Calculations on a neutral vacant sodium site (VNa) in rubidium sodium phosphide Rb2NaP (P63/mmc, hexagonal) (32-site supercell, all Δμ = 0 relative to the elemental phases) with r2SCAN+D4 yield an energy of formation of 1.24 eV. Calculations on a neutral silver-on-cesium antisite defect (AgCs) in cesium lutetium silver chloride Cs2LuAgCl6 (Fm-3m, cubic) (40-site supercell, all Δμ = 0 relative to the elemental phases) with MS0 (remark: doubtful: it includes the strain energy of another functional's geometry) yield an energy of formation of 4.43 eV. With HSE06, we obtain for a neutral nickel-on-rhodium antisite defect (NiRh) (site 2 of 3) in intermetallic Rh3NiAl6 (P3m1, trigonal) (30-site supercell, all Δμ = 0 relative to the elemental phases) (remark: doubtful: it includes the strain energy of another functional's geometry) an energy of formation of 0.86 eV. With PET-OMAD-S (machine-learned potential), we obtain for a neutral S-on-Se antisite (next to 2 Cu and 2 In) in Cu2InSe2S (Cc) (36-atom cell, from the pure elements) an energy of formation of -0.19 eV.